Simulation summary

compound  symmetry  system  functional  remark  result
Ga3P3Te4Se2  #2  -  PET-OMAD-S (machine-learned potential)  -  enthalpy of formation -0.01 eV atom⁻¹
AgInTe2O8  #12  under biaxial strain of +3% in the (001) plane  r2SCANh  doubtful: it relaxed to a cell whose proportions differ from the given one's by over 8%  atomic volume 16.3 Å³ per atom
AcKSe2  #166  -  r²SCAN  -  static ε_r 10.9
Mg5SSe4  R3m  -  GGA-PBEsol  -  lowest optical-branch frequency at the BZ center (negative for an imaginary mode) 34.75 1/cm; relative permittivity ε_r (electronic contribution, averaged over directions) 4.649; n_avg (long-wavelength limit, mean over directions) 2.156; optical anisotropy Δn (n_e − n_o) -0.004